Calculated properties

formula, case, functional, remark, result
clean (110)-oriented RuAl surface, "C atom (in CH3Ga; bonded to 3 H and Ga) of reacted GaMe3 (split into CH3Ga (on Ru), CH3 (on Ru) and CH3 (on Al and Ru)), coverage 1.00 per nm²", RPBE ΔSCF on r²SCAN+rVV10 geometries, not checked against measurements; other products may be lower, "core-level C 1s binding-energy shift (relative to C bonded to 3 H and Ga in gaseous GaMe3, after adding the adsorbate-free surface's work function) -1.08 eV"
SiH2Cl2 adsorbed on bare α-Al2O3(0001), "coverage 0.73 per nm², reacted: split into SiH2 (on O) and 2 × Cl (on Al), 2 Si-Cl bonds opened", RPBE-D3//r²SCAN+rVV10, not checked against measurements; other products may be lower, reactive adsorption energy from the gas (negative if exothermic) -2.89 eV
the aqueous oxidation of the Si-Si bond of SiF3-SiH3 (a cluster model of silicon) by HO2⁻, "3 further explicit waters, etchant at 1 mol/L, multistep oxidation", r²SCAN-D4/SMD//B3LYP-D4, this method missed its lab check, "Gibbs energy barrier at 25 °C (largest rise from the reactants or any minimum reached first) 48.1 kJ/mol; log10 of the Eyring rate per bond in s⁻¹ (25 °C, 1 mol/L of etchant) 4.4"
Li + Pb system (two neutral atoms in free space), "lowest electronic state found, head-on collision, by centre-of-mass energy", scalar-relativistic LDA, not checked against measurements, distance of closest approach (at 300 eV) 0.565 Å; distance of closest approach (at 1000 eV) 0.3665 Å; distance of closest approach (at 3000 eV) 0.2283 Å
tetragonal MgF2, Zn at an interstitial site, DD-RSH-CAM, a lower state may be missing; the guest may have taken a host atom's site; this method missed its lab check on levels, zero phonon line (hole capture at charge +1) 10.30 eV; relaxation energy (hole capture at charge +1) 3.20 eV; mean phonon energy (hole capture at charge +1) 49 meV; lower bound on the Huang Rhys factor (hole capture at charge +1) 64.7; classical barrier to nonradiative capture (hole capture at charge +1) 3.93 eV; emission peak if radiative (hole capture at charge +1) 7.10 eV
beta-Si3N4, "Pt at an interstitial site, net spin 1 μB at charge -1 and 0 μB at charge -2", hybrid DFT (HSE06), one charge is never the lowest (negative U), mass-weighted displacement ΔQ between the charge states (-1/-2) 1.44 amu^½ Å; largest displacement of an atom between the charge states (-1/-2) 0.11 Å
a-InGaZnO (In:Ga:Zn = 3:1:2), "O atom (bonded to 3 In at 2.08 to 2.10 Å), defect-free, quenched sample 4", HSE06 on r²SCAN geometries, such values missed their lab check; a learned potential made the glass, quadrupole coupling C_Q of ¹⁷O 5.24 MHz
low-density non-crystalline InGaZnO4 (mass density 5.53 g/cm³), "O atom (bonded to 3 Ga; 2.73 Å from the defect) at an O vacancy holding two H (charge +2; as one H on metal and a hydroxyl; the missing O was bonded to 1 In and 2 Ga; nearest metals Ga at 1.7 Å, In at 2.2 Å, Ga at 2.5 Å, Zn at 3.0 Å and Ga at 3.5 Å)", DFT (r2SCAN), such values missed their lab check; a learned potential made the glass, quadrupole coupling C_Q of ¹⁷O 4.86 MHz; field-gradient asymmetry η 0.16
hydrogen interstitial close to the amorphous HfO2/amorphous In3GaZn2O8 interface, "2.9 Å into the amorphous HfO2 from interface 2, bonded to 1 O at charge +1, bonded to 2 Hf + 1 Zn at charge -1, Fermi level at the VBM of amorphous In3GaZn2O8, against H2 molecules", HISS, one site in one model; not checked against measurements, formation energy (charge +1) -3.43 eV
polar Pca2₁ phase of HfO2 with 6.25 cat.% Gd and compensating vacancies on 1.56% of O sites, "(001) film at +3% biaxial strain, one quasi-random Hf30Gd2O63 cell, single domain, axis 1 the long one and 3 along the polarization as counted from fluorite", r²SCAN+rVV10, not checked against measurements, piezoelectric constant e33 -2.69 C/m²; piezoelectric constant e31 -4.47 C/m²; piezoelectric constant e32 -2.44 C/m²; piezoelectric constant e15 -0.86 C/m²; piezoelectric constant e24 0.20 C/m²
L12 Rh3V, -, DFT-PBEsol, not checked against measurements, ballistic conductance per area (across the (001) plane) 0.862 ×10¹⁵ S/m²; ballistic conductance per area (across the (110) plane) 0.807 ×10¹⁵ S/m²; ballistic conductance per area (across the (111) plane) 0.824 ×10¹⁵ S/m²; ballistic conductance per area (mean over all planes) 0.830 ×10¹⁵ S/m²
Mo(321) with adsorbed OSiO, -, rev-vdW-DF2, this method missed its lab check, "formation energy (against H2O(g), SiH4(g) and H2(g)) -4.15 eV"
an O vacancy near the interface of amorphous HfO2 on amorphous Al2O3, "3.0 Å into the amorphous HfO2 from interface 2, at a site bonded to 2 Hf, Fermi level at the VBM of amorphous HfO2, against O2 molecules", hybrid DFT (HSE06), one site in one model; a lower structure may be missing; not checked against measurements, formation energy (charge +2) -1.34 eV
Y + Lu system (two neutral atoms in free space), "lowest electronic state found, head-on collision, by centre-of-mass energy", scalar-relativistic PBE0, not checked against measurements, distance of closest approach (at 1000 eV) 0.690 Å; distance of closest approach (at 3000 eV) 0.511 Å
beta-Ga2O3, "Zr on the Ga site, octahedral Ga site, charge +1, no free-carrier scattering, 1e20 defects/cm³", r²SCAN + T-matrix and Boltzmann transport, this method missed its lab check on dopants that give free carriers; the defect's scattering is probably a little low; the longest shear waves are probably too slow, mean phonon-defect scattering rate (1 THz) 0.16 ns⁻¹
gaseous Si(NMe2)3(OEt), name: tris(dimethylamino)(ethoxy)silane, binary-encounter-Bethe (BEB) theory on Hartree-Fock orbitals with an ωB97M-V threshold, not checked against measurements, peak total electron-impact ionization cross section 32.2 Å²; electron energy at the peak of the ionization cross section 78 eV